## Ga5Sn4 (I4/mmm)
r2SCAN results
width of hyperbolic range: 0.00 eV
mean interband ε2 from 800 to 2500 nm: 52

## Tl4TeBrF (P2_1/m, monoclinic)
r2SCAN+rVV10 results
mean Bader charge (Tl): 0.57 e
mean Bader charge (Te): -0.78 e
mean Bader charge (Br): -0.70 e
mean Bader charge (F): -0.79 e

## Sn5SbTe4 (I4/m, tetragonal)
r2SCAN+rVV10 results
bulk modulus: 48 GPa

## Sc3Zr3PdTe2 (P-62m, hexagonal)
r2SCAN results
absorption of a small sphere in water (400 to 700 nm): 16 μm²/μm³
absorption of a small sphere in water (700 to 1350 nm): 4.2 μm²/μm³